| compound | system | theory | remark | result |
|---|---|---|---|---|
| HfO$_2$($\bar{1}$11) (monoclinic, hydroxylated, terminal OH 2.3/nm², bridging OH 2.3/nm²) | reaction O-H* + Ru(dmbd)(CO)3 → O-Ru(CO)3(dmbd·H)* (Ru(dmbd)(CO)3 = tricarbonyl(2,3-dimethylbutadiene)ruthenium), lateral cell area: 1.31 nm² | rev-vdW-DF2//r²SCAN+rVV10 | r2SCAN+rVV10 missed its lab check on barriers; a lower path may exist | E$_{TS}$ − E$_{IS}$, with the adsorbed state as initial state (IS) 1.75 eV; E$_{TS}$ relative to the separated reactants 0.94 eV |
| bare Cu(111) surface | reaction Ru(EtCp)(dmpd) → Ru(dmpd)* + EtCp* (Ru(EtCp)(dmpd) = (2,4-dimethylpentadienyl)(ethylcyclopentadienyl)ruthenium) at a full inhibitor layer of aniline (bound by aniline → C6H6N* + ½ H2; 5.4 per nm²), lateral cell area: 1.48 nm² | optB88-vdW//r²SCAN+rVV10 | not checked against measurements; a surface atom is drawn up, over an unknown barrier; from a constrained structure, not a true saddle | E$_{TS}$ relative to the separated reactants 2.35 eV; E$_{TS}$ − E$_{IS}$, with the adsorbed state as initial state (IS) 3.01 eV; change in transition-state energy on inhibition, inhibited minus uninhibited, most favourable site on each surface 2.01 eV |
| 0.50 ML O/W(110) in the (2×1) phase (3-fold hollow sites) | reaction Ru(tmm)(CO)3 → Ru(CO)3* + tmm* (Ru(tmm)(CO)3 = tricarbonyl(trimethylenemethane)ruthenium), lateral cell area: 1.13 nm² | r²SCAN+rVV10 | this method missed its lab check on barriers; a structure isn't fully relaxed; the saddle covers only part of the step; the saddle may be that of another motion | E$_{TS}$ relative to the separated reactants 0.01 eV |
| (101) face of α-cristobalite (SiO$_2$) bearing 4.9 NH$_2$ groups per square nanometer | reaction N-H* + RuCp2 → N-Ru(C5H5)* + CpH (RuCp2 = bis(cyclopentadienyl)ruthenium), at a gas pressure of 10 Pa, in a 1.63 nm² simulation cell | transition-state theory on r²SCAN+rVV10 | this method missed its lab check on sticking probabilities; a higher saddle may lie on the way; the slab has a lower form; the surface is metastable, as it has a lower form | E$_a$(from adsorbed state, 250 °C) in the Arrhenius rate law 2.37 eV; log10 of the frequency factor for reaction of the adsorbed molecule in s⁻¹ at 250 °C 12.2; log10 of the forward rate constant from the adsorbed state (s⁻¹) at 250 °C -10.7; lg(k$_{rev}$/s⁻¹), T = 250 °C 8.0; log10 of the reactive uptake coefficient at 250 °C -21.1 |
| bare Co(0001) surface | reaction Mo(PhEt)2 → Mo(PhEt)* + PhEt* (Mo(PhEt)2 = bis(ethylbenzene)molybdenum), at a gas pressure of 10 Pa, in a 1.47 nm² simulation cell | transition-state theory on optB88-vdW//r²SCAN+rVV10 | r2SCAN+rVV10 missed its lab check on sticking probabilities; a structure isn't fully relaxed; crowded by its periodic images; from a constrained structure, not a true saddle; the adsorbed molecule has a nearly broken bond; with estimated vibrations | log10 of net reaction events per site per second at 150 °C, disregarding competing reactions 4.2; log10 of net reaction events per site per second at 250 °C, disregarding competing reactions 4.1; log10 of net reaction events per site per second at 350 °C, disregarding competing reactions 4.1; log10 of net reaction events per site per second at 450 °C, disregarding competing reactions 4.0 |
| TiN(111) with a full layer of O in the places of the next N, and H on one O in three, carrying the product of O-H* + MoOF$_4$ → O-MoOF$_3$* + HF | reaction MoOF3* + H2 → MoHF3(OH)*, at a gas pressure of 10 Pa, in a 0.93 nm² simulation cell | transition-state theory on optB88-vdW//r²SCAN+rVV10 | not checked against measurements; with estimated vibrations | log10 of the forward rate constant from the adsorbed state (s⁻¹) at 250 °C -7.0 |
| amorphous Al$_2$O$_3$ surface bearing 7.2 OH groups per nm² | reaction O-H* + GaCl3 → O-GaCl2* + HCl, at a gas pressure of 10 Pa, in a 1.11 nm² simulation cell | transition-state theory on optB88-vdW//r²SCAN+rVV10 | r2SCAN+rVV10 missed its lab check on sticking probabilities; one patch of a glass that a learned potential made; other bonds change too; the saddle covers only part of the step; the slab has a lower form | lg(k$_{rev}$/s⁻¹), T = 250 °C 9.2; log10 of the reactive uptake coefficient at 250 °C 0.0 |
| bare Ru(0001) | reaction Ru(EtCp)2 → C14H17Ru* + H* (by C-H scission; Ru(EtCp)2 = bis(ethylcyclopentadienyl)ruthenium) at a full inhibitor layer of pinacolborane (bound by HBpin → BC6H12O2* + ½ H2; 2.5 per nm²), less one molecule per cell,, 1.57 nm² cell | rev-vdW-DF2//r²SCAN+rVV10 | not checked against measurements; an unconfirmed saddle | E$_{TS}$ relative to the separated reactants -0.14 eV; E$_{TS}$ − E$_{IS}$, with the adsorbed state as initial state (IS) 0.11 eV; change in transition-state energy on inhibition, inhibited minus uninhibited, most favourable site on each surface 1.70 eV |
| Si0.5Ge0.5(100), with OH on each dimer's Si and H on its Ge, on alternate sides of the row | reaction O-[C3H9Si]* + MoCl5 → O-MoCl4* + [C3H9Si]Cl at a full inhibitor layer of (dimethylamino)trimethylsilane (bound by SiMe3(NMe2) + H* → SiC3H9* + C2H7N; 3.3 per nm²), 1.22 nm² cell | HSE06-D3(BJ)//r²SCAN+rVV10 | not checked against measurements; a higher saddle may lie on the way; an electron may have moved between the precursor and the surface; from a constrained structure, not a true saddle; its electronic state is in doubt; one random arrangement of the alloy | E$_{TS}$ − E$_{IS}$, with the adsorbed state as initial state (IS) 3.67 eV |
| bare Mo(110) | Mo(CO)6 adsorbed on a full inhibitor layer of butyltrihydroxysilane (bound by Si(nBu)(OH)3 → SiC4H11O3* + ½ H2; 5.2 per nm²), less one molecule per cell,, 1.54 nm² cell, gas at 10 Pa | transition-state theory on rev-vdW-DF2//r²SCAN+rVV10 | not checked against measurements; the reference layer relaxed to a lower form; with estimated vibrations | lg θ$_{eq}$ for molecular adsorption at 250 °C, with no reactions considered -9.7 |
| amorphous MoO3 with 4.1 OH per nm² (a model of molybdenum's native oxide) | reaction O-H* + Ru(tmm)(CO)3 → O-Ru(CO)3(tmm·H)* (Ru(tmm)(CO)3 = tricarbonyl(trimethylenemethane)ruthenium) at a full inhibitor layer of ethanol (bound by EtOH + OH* → C2H5O* + H2O; 3.4 per nm²), less one molecule per cell,, 1.46 nm² cell | optB88-vdW//r²SCAN+rVV10 | not checked against measurements; one patch of a glass that a learned potential made | reaction energy to the adsorbed products, relative to the separated reactants -1.45 eV |
| Si(100)-(2×1) surface with one NH$_2$ and one H per dimer and all NH$_2$ groups aligned on one side of the row | reaction N-H* + Hf(MeCp)2Me(OMe) → N-Hf(MeCp)2(OMe)* + CH4 (Hf(MeCp)2Me(OMe) = methoxo(methyl)bis(methylcyclopentadienyl)hafnium), at a gas pressure of 10 Pa, in a 1.18 nm² simulation cell | transition-state theory on rev-vdW-DF2//r²SCAN+rVV10 | this method missed its lab check on sticking probabilities; crowded by its periodic images | E$_a$(from adsorbed state, 250 °C) in the Arrhenius rate law 1.01 eV; log10 of the forward rate constant from the adsorbed state (s⁻¹) at 250 °C 1.8 |